First-principles data

We ran DFT-r2SCAN on an isolated sheet of monoclinic Hf2S3Te [C2/m] (3 layers thick) (remark: doubtful) and found that its VBM depth below vacuum is 5.22 eV.
When Sr2Zn4GeSi3 [P-4m2] is calculated with DFT-HSE06, the electronic density of states near the Fermi level (within about 0.4 eV) is 0.165 states/eV per atom.
We ran DFT (LDA) on a neutral missing Cs atom (VCs) in double perovskite YNaCs2Cl6 (30-atom cell, μ_i = μ_i(pure element)) (remark: doubtful: it includes the strain energy of another functional's geometry) and found that its energy of formation is 6.01 eV.
When V substituting for Al in Al2O3 [Pbcn] (1 in 16) is calculated with HISS, the calculated maximum gap around the Fermi energy is 4.923 eV, the calculated gap between the highest occupied and lowest unoccupied levels is 4.923 eV, the net magnetic moment of the simulation cell (spin only) is 2 μ_B and the maximum site-projected spin moment is 1.629 μ_B. Measurements on undoped Al2O3 (phase not stated) find a band gap of 9.0 eV (bulk).
We ran GAM on orthorhombic IrZrP(100) surface [Pnma] (13.0 Å thick) and found that its work function φ is 4.36 eV.
When Al substituting for Ge in Cr3Ge [Pm-3n] (1 in 8) is calculated with r2SCAN+rVV10+SOC, the substitutional energy is 0.16 eV.
When CdZnHg2Se3Te [Cm] is calculated with TASK, the calculated bandgap is 0.88 eV.
We ran DFT (LDA) on the (11-20) surface of Zr2AlC [R-3m] (4.9 Å film) and found that its work function φ is 3.74 eV.
When Ga2Al3PSb2As2 [C2] is calculated with DFT-HSE06, the V/N is 24.6 Å³ per atom.
We ran r2SCAN+rVV10 on a neutral Xe interstitial (Xe_i) in monoclinic FeCaSbO5 [C2/c] (32-site supercell) and found that its calculated maximum gap around the Fermi energy is 1.852 eV and its calculated gap between the highest occupied and lowest unoccupied levels is 1.852 eV.
When a Ni-on-Cu substitution (NiCu) (site 3 of 3) in trigonal Cu2IrMg3 [P-3m1] (sublattice concentration 1/12) is calculated with DFT-r2SCAN, the unit-cell edge length a is 4.378 Å, the length of lattice vector c is 10.76 Å, the average bond length at the dopant site (14 nearest neighbors) is 2.845 Å and the ΔV/V (per-atom volumes) is -0.489 %.
We ran DFT-PBEsol on cubic InCuAuY(110) surface [F-43m] (7.1 Å thick) and found that its work function φ is 3.83 eV.
When a Ge-on-Ga substitution (GeGa) (5-fold site) in orthorhombic Ga2CuPtSr [Cmme] (sublattice concentration 1/12) is calculated with DFT-PBEsol, the substitutional energy is -0.23 eV.
We ran SevenNet-l3i5 (machine-learned potential) on Y2Rh2In [Immm] and found that its formation energy per atom is -0.83 eV per atom.
When Cd substituting for Mg in BaSr2Mg [C2/m] (1 in 8) is calculated with DFT-HSE06 (remark: doubtful: it includes the strain energy of another functional's geometry), the substitutional energy is -0.50 eV.
We ran DFT-PBEsol on a (010) thin film of SnNi2Sb (thickness: approx. 10 Å, indexing: ordered cell, substitution: In for outermost Sn) and found that its mean nearest-neighbor separation is 2.522 Å, its vertical height h between the lowest and highest atoms is 8.921 Å and its d_NN between a substituted site and the rest of the film is 2.574 Å.